{"compound": "substitutional Ga at the Si site 3.3 Å below the Ni/Si-terminated NiSi(010) surface", "system": "indices refer to a cell with b < a < c", "method": "rev-vdW-DF2", "signed vertical distance of Ga above the clean slab's top atoms [angstrom]": -3.27, "distance of Ga from the ideal lattice position [angstrom]": 0.07, "distance between Ga and the closest Ni atom [angstrom]": 2.36, "distance between Ga and the closest Si atom [angstrom]": 2.71, "Ga Bader charge [e]": 0.40, "largest host-lattice atomic displacement u_max [angstrom]": 0.14}
{"compound": "Sc-terminated ScSi(010) slab with Ga substituted at one Sc site 2.6 Å below the surface", "system": "lattice constants c < a < b", "method": "rev-vdW-DF2", "remark": "run without spin, though it may be magnetic", "signed vertical distance of Ga above the clean slab's top atoms [angstrom]": -2.84, "distance of Ga from the ideal lattice position [angstrom]": 0.22, "distance between Ga and the closest Si atom [angstrom]": 2.64, "distance between Ga and the closest Sc atom [angstrom]": 3.22, "Ga Bader charge [e]": 0.05, "largest host-lattice atomic displacement u_max [angstrom]": 0.16}
{"compound": "substitutional Ga at a top-layer Si site of the Si/Ti-terminated TiSi(210) surface", "system": "a > c > b", "method": "rev-vdW-DF2", "signed vertical distance of Ga above the clean slab's top atoms [angstrom]": 0.12, "distance of Ga from the ideal lattice position [angstrom]": 0.13, "distance between Ga and the closest Si atom [angstrom]": 2.44, "distance between Ga and the closest Ti atom [angstrom]": 2.59, "Ga Bader charge [e]": -0.83, "largest host-lattice atomic displacement u_max [angstrom]": 0.06}